LAK on r2SCAN geometries gives a Ga atom (bonded to 5 O; 2.63 Å from the defect) at an O vacancy (charge +2; the missing O was bonded to 2 Ga and 1 Zn; nearest metals Ga at 1.9 Å, Zn at 2.1 Å, Ga at 2.6 Å, Ga at 3.4 Å and Ga at 3.4 Å) in amorphous In-Ga-Zn oxide (In:Ga:Zn = 1:4:1) (remark: such values missed their lab check; a learned potential made the glass; includes a lasting rearrangement of the glass) a ⁷¹Ga quadrupolar coupling constant C_Q of 16.1 MHz.
r2SCAN on r2SCAN+rVV10 geometries predicts that the adsorbed product of the step H2S → SH* + H* (H2S dissociates at a bond to H) on pristine InP (110) facet (surface coverage 0.68 nm⁻²) (remark: the product may have lower forms) has a change in vacuum level on adsorption (after minus before) of 0.26 eV.
ωB97M-V/C-PCM//B3LYP-D4 gives aqueous-phase rupture of the Sn–O linkage by HBr in a tin-oxo photoresist modeled as the cluster Sn(CH$_3$)(OH)$_2$-OSn(OH)$_2$CH$_3$ (3 extra explicit H2O, [preassociated etchant] = 1 M, via initial coordination of the entering group to the metal) (remark: this method missed its lab check; the metal has fewer neighbors than in many solids, so may react far more easily than its film; the metal may hold too few waters; ωB97M-V's barriers on metals are below measured ones; forms with a further bridge, which can be much lower, were left out) a Gibbs free energy barrier at 25 °C (largest rise from the reactants or any preceding minimum) of 28.1 kJ/mol and a log10 of the Eyring rate constant per bond (s⁻¹) at 25 °C and 1 M preassociated etchant of 7.9.
DFT (PBEsol) gives the 8-formula-unit BaTiO$_3$ perovskite supercell with 1 Sr substituted for Ba and 1 Zr for Ti (SQS, no configurational averaging, zero stress, space group: R3m) (remark: not checked against measurements) a calculated VBM–CBM gap of 2.43 eV.
r2SCAN ΔSCF on HSE06 geometries predicts that a Si atom (bonded to 2 O at 1.61 to 1.62 Å, 1 Cl at 2.04 Å and 1 Si at 2.36 Å; bonded to the added Cl; 0.8 Å into the Si from the interface) at a regular Si-Si bond with added Cl (charge 0; spin moment 1 μB; 1.0 Å into the Si from the interface) in a stack of SiO2 on Si(001) (model 2) (remark: atoms' shifts narrowly missed their lab check; one small model of the interface; the mean of any spin-split line; the named bond stays whole, and another breaks; the frozen core made Si's shifts 12% too large in test molecules) has a ΔE$_B$(Si 2p) relative to the same atom in the defect-free system of 0.77 eV.
LAK on r2SCAN geometries predicts that a Zn atom (bonded to 4 O at 1.93 to 2.01 Å) in In-Ga-Zn oxide (amorphous, 1:1:4 metal atomic ratio) (no defects, quench #6) (remark: such values missed their lab check; a learned potential made the glass) has a ⁶⁷Zn quadrupolar coupling constant C_Q of 15.6 MHz.
LAK on r2SCAN geometries predicts that an O atom (bonded to 1 In, 1 Ga and 2 Zn; 2.37 Å from the defect) at an O vacancy holding one H (charge -1; as H on metal; the missing O was bonded to 2 In and 1 Zn; nearest metals In at 1.8 Å, In at 1.9 Å, Zn at 2.2 Å, Ga at 2.8 Å and Ga at 3.0 Å) in amorphous InGaZnO4 (remark: such values missed their lab check; a learned potential made the glass; the structure isn't a minimum in HSE06; it may ionize in a larger cell; metals trap two of the electrons, and in HSE06 such forms are almost never as stable as charge +1) has an electric quadrupole coupling constant C_Q of the O-17 nucleus of 2.81 MHz.
r2SCAN molecular dynamics gives the recoil ejection of MoCl from the surface of Cl-modified Mo(110) (4.8 Cl nm⁻² added to the bare surface) (kick along the outward normal to the entire MoCl group with the ligands it shares with neighbours, 10 Mo–Mo, 1 Mo–Cl and 2 Cl–Mo surface bonds, Mo 1.82 Å beneath the top atom, cell area 0.84 nm², 0 K) (remark: not checked against measurements) an estimated outward kinetic energy E$_k$ retained by MoCl after ejection by a recoil of 11.08 eV of 0.60 eV and an estimated outward kinetic energy E$_k$ retained by MoCl after ejection by a recoil of 11.82 eV of 1.37 eV.
harmonic transition-state theory on r2SCAN+rVV10//rev-vdW-DF2 gives the reaction CH3NC* → CH2NC* + H* on Al/Ru-terminated RuAl(110) (remark: the same calculation in rev-vdW-DF2 missed its lab check on barriers; the slab's lower magnetic state isn't used) a log₁₀ of the forward rate constant k$_f$ (s⁻¹) at 200 °C of 3.6, a log₁₀ of the forward rate constant k$_f$ (s⁻¹) at 300 °C of 5.0, a log₁₀ of the forward rate constant k$_f$ (s⁻¹) at 400 °C of 6.1 and a log10 of the reverse rate constant in s⁻¹ at 300 °C, per site at unit coverages of 5.9.
HSE06 hybrid DFT gives interstitial H near the interface of amorphous Al2O3 on ZnO(11-20) (on the a-Al$_2$O$_3$ side, 1.8 Å from interface 1, bonds: 1 O at charge +1, 1 Al at charge -1) (remark: one site in one model) an integrated spin density in charge state +1 of 0.00 μ_B, a nearest-neighbour distance of the H atom (H–O), q = +1 of 0.991 Å and an IAO charge on the hydrogen atom (q = +1) of 0.39 e.
HSE06 ΔSCF on r2SCAN+rVV10 geometries gives a surface N atom (bonded to 2 H, and to W of the adsorbate; 2.7 Å above the adsorbate-free surface's top heavy atom) beside reacted WF6 (split into F5H2NW (with NH2 from the slab, on N) and F (on Al)) on AlN(10$\bar{1}$0) with coadsorbed NH$_2$ and H, one on each first-layer Al and N atom, respectively (surface coverage 1.08 nm⁻²) (remark: its lab check passed, but had no case like this; other products may be lower; less sure, as electrons probably drifted into a level that the hole pulls down) a N 1s BE (vs. E$_{vac}$ of the adsorbate-free surface, one-point calibration to experiment) of 403.02 eV and a ΔE$_B$(N 1s) relative to the substrate line of 2.08 eV.
B2GP-PLYP-D3(BJ)//ωB97X-D3(BJ) predicts that the gas-phase ion-pair formation e⁻ + Me2S2 → SMe⁺ (rearranged) + SMe⁻ + e⁻ (parent molecule: dimethyl disulfide) (remark: not checked against measurements) has a reaction threshold energy from thermochemistry at 0 K of 8.82 eV.